Computed values

Formula & Theory & Result \\
\hline
Pd$_{2}$Ge (10$\bar{1}$0) grown on CuAlS$_{2}$ (101) & r2SCAN+rVV10 & dipole-induced potential shift at the interface -0.31 eV \\
WSe$_{2}$ (0001) grown on MgB$_{4}$ (100) & r2SCAN+rVV10 & dipole-induced potential shift at the interface 0.29 eV \\
tetragonal HfO$_{2}$ (101) grown on Sb$_{2}$TeSe$_{2}$ (0001) & r2SCAN+rVV10 & dipole-induced potential shift at the interface 0.20 eV \\
cubic GeTe (110) grown on AgCuS (010) & r2SCAN+rVV10 & dipole-induced potential shift at the interface -0.62 eV \\
ZnCN$_{2}$ (100) grown on SiS$_{2}$ (110) & r2SCAN+rVV10 & dipole-induced potential shift at the interface 0.79 eV \\
In (110) grown on trigonal SiO$_{2}$ (01$\bar{1}$1) & r2SCAN+rVV10 & dipole-induced potential shift at the interface -0.31 eV \\
C2/m Ni3Sn4(100) on F-43m ZnS(100) & r2SCAN+rVV10 & dipole-induced potential shift at the interface -0.01 eV \\
ZrRu (100) grown on In$_{2}$O$_{3}$ (100) & r2SCAN+rVV10 & dipole-induced potential shift at the interface -0.67 eV \\
Nb$_{4}$O$_{5}$ (201) grown on WSe$_{2}$ (0001) & r2SCAN+rVV10 & dipole-induced potential shift at the interface -0.26 eV \\
SrZrN$_{2}$ (10$\bar{1}$4) grown on Y$_{3}$TaO$_{7}$ (110) & r2SCAN+rVV10 & dipole-induced potential shift at the interface -0.79 eV \\
R-3m B13C2(0001) on F-43m AlAs(110) & r2SCAN+rVV10 & dipole-induced potential shift at the interface 0.14 eV \\
HfSe3 on BiITe & r2SCAN+rVV10 & interface dipole (ID) -0.042 eV \\
PdSe$_{2}$ (001) grown on Ge (100) & r2SCAN+rVV10 & dipole-induced potential shift at the interface -0.06 eV \\
I41/amd Mo2N(001) on R3m Sb2TeSe2(0001) & r2SCAN+rVV10 & dipole-induced potential shift at the interface -0.91 eV \\
F-43m InP(100) on P-421m BaTe3(001) & r2SCAN+rVV10 & dipole-induced potential shift at the interface -0.40 eV \\
bilayer with HfSe$_{3}$ on top of PtO$_{2}$ & r2SCAN+rVV10 & interface dipole (ID) -0.226 eV \\
SrTiO$_{3}$ (100) grown on Ba$_{2}$ZrO$_{4}$ (001) & r2SCAN+rVV10 & dipole-induced potential shift at the interface 2.99 eV \\
bilayer with PbI$_{2}$ on top of In2Se3-down & r2SCAN+rVV10 & interface dipole (ID) -0.041 eV \\
BiFeO$_{3}$ (11$\bar{2}$0) grown on SiGe (110) & r2SCAN+rVV10 & dipole-induced potential shift at the interface -1.43 eV \\
PbS (110) grown on Cu$_{2}$O (110) & r2SCAN+rVV10 & dipole-induced potential shift at the interface -0.52 eV \\
ZrIr$_{3}$ (111) grown on trigonal GeO$_{2}$ (10$\bar{1}$0) & r2SCAN+rVV10 & dipole-induced potential shift at the interface -1.10 eV \\
Sc$_{4}$C$_{3}$ (100) grown on Zr$_{3}$GeO$_{8}$ (001) & r2SCAN+rVV10 & dipole-induced potential shift at the interface -1.55 eV \\
ZrSi$_{2}$ (010) grown on ScTaO$_{4}$ (110) & r2SCAN+rVV10 & dipole-induced potential shift at the interface 1.27 eV \\
NbAs (001) grown on RuSi (100) & r2SCAN+rVV10 & dipole-induced potential shift at the interface -0.26 eV \\
R-3m Bi2Te3(0001) on P4/nmm WO3(001) & r2SCAN+rVV10 & dipole-induced potential shift at the interface -1.38 eV \\
ThN (111) grown on trigonal SiO$_{2}$ (10$\bar{1}$0) & r2SCAN+rVV10 & dipole-induced potential shift at the interface 0.26 eV \\
In (110) grown on In$_{2}$O$_{3}$ (100) & r2SCAN+rVV10 & dipole-induced potential shift at the interface -1.23 eV \\
Cu$_{2}$ZnGeTe$_{4}$ (001) grown on IrAs$_{3}$ (100) & r2SCAN+rVV10 & dipole-induced potential shift at the interface -0.74 eV \\
bilayer with GeBi$_{2}$Te$_{4}$ on top of Bi$_{2}$Te$_{2}$Se & r2SCAN+rVV10 & interface dipole (ID) -0.024 eV \\
bilayer with In2Se3-tet on top of PbBi$_{2}$Te$_{4}$ & r2SCAN+rVV10 & interface dipole (ID) -0.007 eV \\
P4/nmm SnO(001) on Fm-3m PbTe(110) & r2SCAN+rVV10 & dipole-induced potential shift at the interface -0.19 eV \\
ZrSi$_{2}$ (010) grown on orthorhombic BaTiO$_{3}$ (100) & r2SCAN+rVV10 & dipole-induced potential shift at the interface -0.21 eV \\